compound  space group  system  functional  average B–O bond length over 3 bonds to the defect B [Å]
alpha-quartz SiO2  P3221, No. 154  S_O-B_Si pair, charge state 0, C1 symmetry  PBEsol at r2SCAN's lattice  1.408